Simulation summary

| Formula | Case | Method | Remark | Ground-state Bader charge of C [e] | Bader charge on core-ionised C, counting the hole's positive charge [e] | ΔN_Bader of the adsorbate (core-hole state minus ground state, overestimates charge transfer) | Range of initial-state C 1s core-level shifts among like atoms (max − min) [eV] |
|---|---|---|---|---|---|---|---|
| OH-terminated amorphous SiO2 (4.1 OH nm⁻²) | C atom (in C12H31MoN4; bonded to 3 H and C; one of 6 alike) of reacted Mo(NtBu)2(NMe2)2 (turned into C12H31MoN4 (with H from the slab, on O)), adsorption density 0.34 nm⁻² | r2SCAN on r2SCAN+rVV10 geometries | one small patch, and a learned potential made the glass; the surface is metastable, as it has a lower form; other products may be lower | 0.01 | -1.10 | 0.07 | 0.35 |